First-principles data

1. bare TiSi2 (001) substrate (C54 phase), surface Ti atom (bonded to 8 Si, and to O and C of the adsorbate; 0.1 Å above the adsorbate-free surface's top heavy atom) beside reacted Co(CO)3(NO) (split into C3CoO3 (on Si and Ti), N (on Si and Ti) and O (on Si and Ti)), surface coverage 0.64 nm⁻²: PBEsol ΔSCF on r²SCAN+rVV10 geometries (remark: its lab check passed, but had no case like this; the thin slab distorts; the surface is metastable, as it has a lower form; its calibration, in a metal, may not carry over; other products may be lower) core-level Ti 2p3/2 binding energy (from the Fermi level, calibrated to one measured line) 454.00 eV
2. hydroxyl-covered anatase TiO2(001) with a terminal OH density of 4.7 × 10¹⁴ cm⁻², Ti atom (in C8H20N2Ti; bonded to 2 N, and to 2 O of the surface) of the adsorbed product of the step O-H* + O-Ti(NEt2)3* → (O)2Ti(NEt2)2* + HNEt2 (earlier: Ti(NEt2)4 binds at O-H and loses NEt2 as HNEt2), surface coverage 0.78 nm⁻²: PBEsol ΔSCF on r²SCAN+rVV10 geometries (remark: its lab check passed, but had no case like this; the real surface's full reconstruction is left out; its calibration, in a metal, may not carry over; the product may have lower forms; less sure for a transition metal in a compound) core-level Ti 2p3/2 binding energy (from the vacuum level of the adsorbate-free surface, calibrated to one measured line) 461.58 eV
3. uncovered (0001) face of titanium, surface Ti atom (bonded to H and 9 Ti; 0.1 Å below the adsorbate-free surface's top heavy atom; one of 2 alike) beside reacted SiMe3Cl (split into C3H7Si (on Ti), 2 × H (on Ti) and Cl (on Ti)), surface coverage 0.84 nm⁻²: PBEsol ΔSCF on r²SCAN+rVV10 geometries (remark: its lab check passed, but had no case like this; other products may be lower) core-level Ti 2p3/2 binding energy (from the Fermi level, calibrated to one measured line) 453.60 eV, core-level Ti 2p3/2 binding-energy shift (relative to the substrate's own line) -0.13 eV